Calculated properties

Q: What does ωB97M-V//r2SCAN+rVV10 give for the etch reaction CoCl2(s) + 2 CO(g) → CoCl2(CO)2(g) of CoCl2 (bulk) in R-3m (remark: only r2SCAN+rVV10 has a lab check's verdict; another spin state is close in energy)?
A: The overall reaction energy per atom removed is 1.57 eV.

Q: What does ωB97M-V//r2SCAN+rVV10 give for the reaction Mg* + 2 F* + 2 PMe3(g) → Mg vacancy + MgF2(PMe3)2(g) at a top Mg atom (originally bonded to 5 F) on (110) MgF2 (A = 1.58 nm² per surface cell) (remark: not checked against measurements)?
A: The overall reaction energy per atom removed is 4.16 eV.

Task: estimate the ωB97M-V//r2SCAN+rVV10 result for the reaction Ga* + 3 F* + 2 CH3OH(g) → Ga vacancy + GaF(OCH3)2(g) + 2 HF(g) at a top Ga atom (originally bonded to 3 F and 2 O) on F-terminated β-Ga2O3(010) (11.6 F/nm²) (A = 1.37 nm² per surface cell) (remark: r2SCAN+rVV10 missed its lab check on which materials etch; the surface is metastable, as it has a lower form).
Answer: overall reaction energy per atom removed 5.37 eV

Task: estimate the RPBE//r2SCAN+rVV10 result for the etch reaction ZrF4(s) + 4 HCl(g) → ZrCl4(g) + 4 HF(g) of ZrF4 (bulk) in C2/c (remark: only r2SCAN+rVV10 has a lab check's verdict).
Answer: overall reaction energy per atom removed 1.34 eV

Task: estimate the r2SCAN+rVV10 result for the reaction Hf* + 4 Cl* + NMe3(g) → Hf vacancy + HfCl4(NMe3)(g) at a top Hf atom (originally bonded to 4 O and 3 Cl) on chlorinated (-111)-oriented slab of monoclinic HfO2 with 9.2 × 10¹⁴ chlorine atoms per cm² (A = 1.31 nm² per surface cell) (remark: not checked against measurements; includes the strain of a crowded layer; may include a rearrangement of the surface).
Answer: overall reaction energy per atom removed 0.42 eV

Task: estimate the r2SCAN+rVV10 result for the reaction Zn* + 2 F* + Zn(C2H5)2(g) → Zn vacancy + 2 ZnF(C2H5)(g) at a top Zn atom (originally bonded to 5 F) on (110) ZnF2 (A = 1.65 nm² per surface cell) (remark: this method missed its lab check on which materials etch).
Answer: overall reaction energy per atom removed 3.42 eV

Q: What does rev-vdW-DF2//r2SCAN+rVV10 give for the reaction Sc* + 3 F* + H(Me2amd)(g) → Sc vacancy + ScF2(Me2amd)(g) + HF(g) (Me2amd = N,N'-dimethylacetamidinate) at a top Sc atom (originally bonded to 5 F) on ScF3(100) at its fivefold site (A = 1.62 nm² per surface cell) (remark: r2SCAN+rVV10 missed its lab check on which materials etch; the vacancy's form may be peculiar to r2SCAN+rVV10)?
A: The overall reaction energy per atom removed is 4.98 eV.

Task: estimate the ωB97M-V//r2SCAN+rVV10 result for the reaction Li* + F* + H(Me2amd)(g) → Li vacancy + Li(Me2amd)(g) + HF(g) (Me2amd = N,N'-dimethylacetamidinate) at a top Li atom (originally bonded to 5 F) on (100) LiF (A = 1.18 nm² per surface cell) (remark: r2SCAN+rVV10 missed its lab check on which materials etch).
Answer: overall reaction energy per atom removed 4.53 eV

Q: What does HSE06-D3(BJ)//r2SCAN+rVV10 give for the reaction Sn* + 4 F* + HCl(g) → Sn vacancy + SnF3Cl(g) + HF(g) at a top Sn atom (originally bonded to 6 F) on (001) SnF4 (A = 1.65 nm² per surface cell) (remark: r2SCAN+rVV10 missed its lab check on which materials etch)?
A: The overall reaction energy per atom removed is 3.55 eV.

Task: estimate the r2SCAN+rVV10 result for the reaction La* + 3 F* + CH4(g) → La vacancy + LaF2(CH3)(g) + HF(g) at a top La atom (originally bonded to 9 F) on (0001) LaF3 (A = 1.33 nm² per surface cell) (remark: this method missed its lab check on which materials etch).
Answer: overall reaction energy per atom removed 9.17 eV

Q: What does HSE06-D3(BJ)//r2SCAN+rVV10 give for the reaction La* + 3 Cl* + pyridine(g) → La vacancy + LaCl3(py)(g) (py = pyridine) at a top La atom (originally bonded to 8 Cl) on (10-10) LaCl3 (A = 1.96 nm² per surface cell) (remark: not checked against measurements)?
A: The overall reaction energy per atom removed is 3.69 eV.

Task: estimate the r2SCAN+rVV10 result for the reaction Zr* + 4 F* + Hhfac(g) → ZrF3(hfac)(g) + HF(g) at the added Zr atom (originally bonded to 6 F) on β-ZrF4(100) with one added ZrF4 unit (1.54 nm² cell) (remark: this method missed its lab check on which materials etch).
Answer: overall reaction energy per atom removed 1.95 eV

Task: estimate the ωB97M-V//r2SCAN+rVV10 result for the reaction Ga* + 3 F* + SiCl4(g) → Ga vacancy + GaF2Cl(g) + SiFCl3(g) at a top Ga atom (originally bonded to 5 F) on amorphous GaF3 (A = 1.39 nm² per surface cell) (remark: r2SCAN+rVV10 missed its lab check on which materials etch; one site of one small amorphous model).
Answer: overall reaction energy per atom removed 2.03 eV

Task: estimate the RPBE//r2SCAN+rVV10 result for the reaction Mo* + Hhfac(g) → Mo(hfac)(g) + 0.5 H2(g) at the added Mo atom (originally bonded to 4 Mo) on Mo(110) with an adatom (1.75 nm² cell) (remark: not checked against measurements).
Answer: overall reaction energy per atom removed 3.03 eV

Task: estimate the RPBE//r2SCAN+rVV10 result for the reaction Ir* + Hacac(g) → Ir(acac)(g) + 0.5 H2(g) at the added Ir atom (originally bonded to 3 Ir) on Ir(111) with a single adatom (A = 1.59 nm² per surface cell) (remark: not checked against measurements; its electronic state is in doubt).
Answer: overall reaction energy per atom removed 3.15 eV

Q: What does ωB97M-V//r2SCAN+rVV10 give for the reaction Sc* + 3 HCOOH(g) → Sc vacancy holding 3 H + Sc(HCOO)3(g) at a top Sc atom (originally bonded to 5 O) on bare bixbyite-type Sc2O3(111) (A = 1.67 nm² per surface cell) (remark: r2SCAN+rVV10 missed its lab check on which materials etch; the last uptake includes an O atom's return to its site)?
A: The overall reaction energy per atom removed is -0.51 eV.

Q: What does RPBE//r2SCAN+rVV10 give for the reaction Al* + 3 F* + Zn(C2H5)2(g) → Al vacancy + AlF2(C2H5)(g) + ZnF(C2H5)(g) at a top Al atom (originally bonded to 3 O and 3 F) on fluorinated α-phase Al2O3(0001) with 15.3 F per square nanometre (A = 1.37 nm² per surface cell) (remark: r2SCAN+rVV10 missed its lab check on which materials etch)?
A: The overall reaction energy per atom removed is 2.91 eV.

Task: estimate the r2SCAN+rVV10 result for the reaction Hf* + 4 F* + CH4(g) → HfF3(CH3)(g) + HF(g) at the added Hf atom (originally bonded to 6 F) on HfF4(100) with one added HfF4 unit (A = 1.52 nm² per surface cell) (remark: this method missed its lab check on which materials etch).
Answer: overall reaction energy per atom removed 4.40 eV

Q: What does rev-vdW-DF2//r2SCAN+rVV10 give for the reaction Zr* + 4 F* + SiH4(g) → Zr vacancy + ZrHF3(g) + SiH3F(g) at a top Zr atom (originally bonded to already come out onto the surface, 6.4 Å from its site, and has 6 F) on fluorinated monoclinic ZrO2(-111), with 18.0 F per nm² (in a rebuilt form of the surface, 1.33 nm² cell) (remark: r2SCAN+rVV10 missed its lab check on which materials etch; the surface has many rebuilt forms, and lower ones may exist; the surface is metastable, as it has a lower form)?
A: The overall reaction energy per atom removed is 3.11 eV.

Q: What does ωB97M-V//r2SCAN+rVV10 give for the reaction Pb* + 2 F* + Hacac(g) → Pb vacancy + PbF(acac)(g) + HF(g) at a top Pb atom (originally bonded to 7 F) on β-phase PbF2(111) (A = 1.35 nm² per surface cell) (remark: r2SCAN+rVV10 missed its lab check on which materials etch; the vacancy's form may be peculiar to r2SCAN+rVV10)?
A: The overall reaction energy per atom removed is 2.47 eV.

Task: estimate the RPBE//r2SCAN+rVV10 result for the etch reaction NiCl2(s) + CF3COOH(g) → NiCl(CF3COO)(g) + HCl(g) of NiCl2 (bulk) in R-3m (remark: only r2SCAN+rVV10 has a lab check's verdict).
Answer: overall reaction energy per atom removed 1.39 eV

Task: estimate the ωB97M-V//r2SCAN+rVV10 result for the reaction Ba* + 2 F* + SiI4(g) → Ba vacancy + BaFI(g) + SiFI3(g) at a top Ba atom (originally bonded to 7 F) on BaF2(111) (1.48 nm² cell) (remark: r2SCAN+rVV10 missed its lab check on which materials etch).
Answer: overall reaction energy per atom removed 5.12 eV

Task: estimate the r2SCAN+rVV10 result for the etch reaction MgCl2(s) + DME(g) → MgCl2(DME)(g) (DME = 1,2-dimethoxyethane) of bulk MgCl2 in R-3m.
Answer: overall reaction energy per atom removed 0.80 eV

Q: What does RPBE//r2SCAN+rVV10 give for the reaction In* + 3 F* + 2 NH3(g) → In vacancy + InF3(NH3)2(g) at a top In atom (originally bonded to 3 O and 3 F) on fluorinated In2O3(111) surface of the bixbyite phase at a F coverage of 3.4 nm⁻² (A = 1.78 nm² per surface cell) (remark: not checked against measurements)?
A: The overall reaction energy per atom removed is 1.90 eV.

Q: What does ωB97M-V//r2SCAN+rVV10 give for the reaction Al* + 3 F* + 3 Hhfac(g) → Al(hfac)3(g) + 3 HF(g) at the added Al atom (originally bonded to 5 F) on defective α-AlF3(01-12) surface with one AlF3 added as an ad-unit (A = 1.92 nm² per surface cell) (remark: r2SCAN+rVV10 missed its lab check on which materials etch)?
A: The overall reaction energy per atom removed is 1.73 eV.

Q: What does r2SCAN+rVV10 give for the etch reaction CuCl2(s) + 2 THF(g) → CuCl2(THF)2(g) of CuCl2 (bulk) in C2/m?
A: The overall reaction energy per atom removed is 0.32 eV.

Q: What does HSE06-D3(BJ)//r2SCAN+rVV10 give for the etch reaction SnO2(s) + 4 CH3OH(g) → Sn(OCH3)4(g) + 2 H2O(g) of SnO2 (bulk) in P42/mnm (remark: only r2SCAN+rVV10 has a lab check's verdict)?
A: The overall reaction energy per atom removed is 2.16 eV.

Task: estimate the ωB97M-V//r2SCAN+rVV10 result for the reaction In* + 3 F* + TMEDA(g) → In vacancy + InF3(TMEDA)(g) (TMEDA = tetramethylethylenediamine) at a top In atom (originally bonded to 6 F) on (01-12) InF3 (A = 1.17 nm² per surface cell) (remark: not checked against measurements).
Answer: overall reaction energy per atom removed 2.42 eV

Task: estimate the r2SCAN+rVV10 result for the etch reaction AgCl(s) + Hacac(g) → Ag(acac)(g) + HCl(g) of bulk AgCl in Fm-3m.
Answer: overall reaction energy per atom removed 3.19 eV

Q: What does rev-vdW-DF2//r2SCAN+rVV10 give for the reaction Rh* + Hhfac(g) → Rh(hfac)(g) + 0.5 H2(g) at the added Rh atom (originally bonded to 3 Rh) on Rh(111) with a single adatom (A = 1.55 nm² per surface cell) (remark: not checked against measurements; a structure isn't fully relaxed; another spin state is close in energy; its electronic state is in doubt; r2SCAN+rVV10's magnetism here may be an artefact)?
A: The overall reaction energy per atom removed is 2.23 eV.

Task: estimate the rev-vdW-DF2//r2SCAN+rVV10 result for the etch reaction HfO2(s) + 4 CH3COOH(g) → Hf(CH3COO)4(g) + 2 H2O(g) of HfO2 (bulk) in P21/c (remark: only r2SCAN+rVV10 has a lab check's verdict).
Answer: overall reaction energy per atom removed 0.27 eV

Task: estimate the ωB97M-V//r2SCAN+rVV10 result for the reaction Zn* + 2 Cl* + 2 HCOOH(g) → Zn vacancy + Zn(HCOO)2(g) + 2 HCl(g) at a top Zn atom (originally bonded to 4 Cl) on exposed (100) plane of delta-phase ZnCl2 (A = 1.82 nm² per surface cell) (remark: r2SCAN+rVV10 missed its lab check on which materials etch).
Answer: overall reaction energy per atom removed 3.36 eV